First-principles data

Calculations on the (100) facet of MgV$_{2}$O$_{5}$ (Cmcm) with r²SCAN yield a surface energy of 1.04 J/m^2. Calculations on the (01$\bar{1}$8) facet of ordered Sc$_{0.75}$Al$_{0.25}$N (R$\bar{3}$m) with r²SCAN yield a surface energy of 1.28 J/m^2. With r²SCAN, we obtain for the (111) surface of LiScSn (F-43m) (remark: perhaps lowered by a distortion) a surface energy of 0.68 J/m^2. With r²SCAN, we obtain for the (111) surface of K2SnTe3 (C2/m) a surface energy of 0.10 J/m^2. Calculations on the (331) facet of full-Heusler Fe$_{2}$MnSi with r²SCAN yield a surface energy of 2.50 J/m^2. Calculations on the (201) facet of ordered GeSe$_{0.5}$S$_{0.5}$ (P2$_{1}$/m) with r2SCAN+rVV10 yield a surface energy of 0.33 J/m^2. Calculations on the (310) facet of c-Zr$_{3}$N$_{4}$ with r²SCAN (remark: may be polar) yield a surface energy of 2.29 J/m^2. With r²SCAN, we obtain for the (110) facet of ClO$_{2}$F (P2$_{1}$2$_{1}$2$_{1}$) a surface energy of 0.05 J/m^2. With r2SCAN+rVV10, we obtain for the (102) facet of Ti$_{2}$MnNiSi$_{2}$ (Pmn2$_{1}$) a surface energy of 2.61 J/m^2. With r²SCAN, we obtain for the (10$\bar{1}$7) facet of LiO$_{2}$ (R$\bar{3}$m) a surface energy of 0.47 J/m^2. Calculations on the (103) facet of SrHfS$_{4}$ (P4$_{2}$/mmc) with r2SCAN+rVV10 yield a surface energy of 0.36 J/m^2. With r2SCAN+rVV10, we obtain for the (12$\bar{3}$2) facet of Rh$_{2}$Te$_{6}$O$_{15}$ (R$\bar{3}$) (remark: may be polar) a surface energy of 0.82 J/m^2. With r²SCAN, we obtain for the (001) surface of WSe2 (Pnma) a surface energy of 0.04 J/m^2. With r2SCAN+D4, we obtain for the (0001) facet of S (P3$_{1}$21) a surface energy of 0.40 J/m^2. With r²SCAN, we obtain for the (102) surface of Mn4RhAl (Amm2) a surface energy of 1.90 J/m^2. Calculations on the (100) surface of Ba2Fe2O5 (P1) with r²SCAN (remark: may be polar) yield a surface energy of 0.86 J/m^2. Calculations on the (21$\bar{3}$1) facet of PaSc$_{3}$Ir$_{3}$PtSb$_{3}$Te (R3m) with r²SCAN yield a surface energy of 1.30 J/m^2. Calculations on the (10$\bar{1}$1) facet of SrTiSi$_{4}$N$_{7}$ (P6$_{3}$mc) with r²SCAN (remark: may be polar) yield a surface energy of 1.78 J/m^2. Calculations on the (001) facet of Al$_{2}$VO$_{4}$ (Imma) with r²SCAN (remark: may be polar) yield a surface energy of 1.75 J/m^2. Calculations on the (021) surface of YCoC (Cmcm) with r²SCAN yield a surface energy of 1.29 J/m^2. With r²SCAN, we obtain for the (100) facet of ZrNbO$_{3}$N (P2$_{1}$) a surface energy of 1.37 J/m^2. With r²SCAN, we obtain for the (100) facet of BaCu$_{2}$O$_{2}$ (I4$_{1}$/amd) (remark: may be polar) a surface energy of 0.86 J/m^2. Calculations on the (211) facet of MoMn (Pm$\bar{3}$m) with r²SCAN yield a surface energy of 2.29 J/m^2. With r²SCAN, we obtain for the (110) facet of PaRu$_{3}$B (Pm$\bar{3}$m) a surface energy of 2.56 J/m^2. Calculations on the (213) surface of RbNiO2 (I-42d) with r²SCAN (remark: may be polar) yield a surface energy of 0.65 J/m^2. With r2SCAN+U, we obtain for the (001) facet of LiFeP$_{2}$O$_{7}$ (P2$_{1}$) a surface energy of 0.92 J/m^2. Calculations on the (112) facet of Ni$_{6}$CuGa (P4/mmm) with r²SCAN yield a surface energy of 1.88 J/m^2. Calculations on the (110) facet of ordered Th$_{7}$Hf$_{3.5}$Ti$_{0.5}$O$_{22}$ (P1) with r²SCAN yield a surface energy of 1.49 J/m^2. With r²SCAN, we obtain for the (20$\bar{2}$1) facet of MAX-phase V$_{2}$GaC a surface energy of 2.24 J/m^2. Calculations on the (210) surface of Ti4Fe3Pd4Sn4 (P-43m) with r²SCAN yield a surface energy of 1.61 J/m^2. With r²SCAN, we obtain for the (0001) facet of Co$_{2}$Fe$_{4}$O$_{9}$ (P$\bar{3}$c1) a surface energy of 1.03 J/m^2. Calculations on the (10$\bar{2}$) facet of ordered BeGa$_{0.5}$Al$_{2.5}$SiN$_{5}$ (P2$_{1}$) with r²SCAN yield a surface energy of 2.04 J/m^2.